* NaW3C2N2 (P-3m1): r2SCAN modulus of rigidity 68 GPa, Young's modulus 186 GPa
* VMn2Au (P4/mmm): r2SCAN volume per atom 15 Å³/atom
* Mg2Mn3O8 (P4332): HSE06 (remark: the magnetic order is undecided) magnetization M 0.2 μB/atom
* MnAlSi (P4/nmm): r2SCAN average surface energy of the equilibrium crystal shape 1.59 J m-2, flatness of the Wulff polyhedron 1, elongation of the equilibrium crystal habit 1.11, equilibrium crystal shape (ECS) sphericity Ψ 0.94, 5 nm particle formation energy -0.100 eV/atom
* (2 1 0)-oriented CuZn2InTe2Se2 surface (C2): r²SCAN+rVV10 surface energy per unit area 0.5 J m-2
* (0001)-oriented Ag2Hg2TiF18 surface (P-3): r²SCAN+rVV10 depth of the valence band maximum below the vacuum level in semilocal DFT 10.77 eV, electron affinity (semilocal DFT) 9.08 eV
* LaPrNi8Ru2 (C222), hydrogen at an interstitial site: r2SCAN (remark: 4f moments left out) Eb of one added H atom 0.14 eV, excess volume of the cell with one added H atom over the pristine cell 2.8 Å³, change in total magnetic moment of the cell on adding one H atom -0.62 μB
* RaTiN2 (Cmce): r²SCAN+rVV10 volume per atom 18 Å³/atom